Computed values

We ran r²SCAN+rVV10 on the Ti cluster of 5 atoms on β-Si₃N₄(101̄0) carrying 4.5 NH₂/nm² and 4.5 NH/nm² (lowest heaped or upright form) and found that its shortest Ti-Ti distance in the cluster is 2.46 angstrom, its distance to the nearest surface N atom is 2.13 angstrom, its ms of the cluster (Hirshfeld, net) is 2.1 μB and its cluster–substrate binding energy excluding the relaxation of the detached cluster (positive = bound) is 4.33 eV. We ran r²SCAN+rVV10 on Ti_4 on clean monoclinic HfO₂(1̄11) (lowest flat-lying form) and found that its shortest Ti-Ti distance in the cluster is 2.35 angstrom, its distance to the nearest surface O atom is 2.03 angstrom, its Bader charge transfer from the cluster to the support (positive when the cluster loses electrons) is 1.78 e, its ms of the cluster (Hirshfeld, net) is 3.9 μB and its cluster–substrate binding energy excluding the relaxation of the detached cluster (positive = bound) is 8.77 eV.